Crystal	Symmetry	System	Method	Lowest optical phonon at the zone centre (negative if imaginary) [cm⁻¹]
MgCd₂SSe₂	P3̄m1	constrained to the MgPb₂SSe₂ lattice	DFT (PBE)	-114.2
TaNbMo₂	Pmmm	-	DFT (PBE)	151.3
SiGe	P3m1	+2% [0001] uniaxial strain	DFT (PBEsol)	64.43
WMoO₆	Amm2	-1% (001) biaxial strain	DFT (PBEsol)	76.66
Fe₂CoGa	P4/mmm	-	PET-OMat-S (machine-learned potential)	155.8
SrAg₂Si₂	I4/mmm	+1% (001) biaxial strain	PET-MAD-S 1.6 (machine-learned potential)	84.60
Ga₄TeSe₃	P3m1	-	PET-OMat-S+D3(BJ) (machine-learned potential)	12.46
SnC	Pnnm	-	SevenNet-l3i5 (machine-learned potential)	-127.8